Within DFT (PBE), PtBe₃ (Pm3̄n, #223) is found to have a magnetization M of 0.00 μ_B/atom. MnTe₂ (manganese ditelluride) (P3̄m1, #164) was studied in r2SCAN meta-GGA, where its magnetization M equals 1.04 μ_B/atom.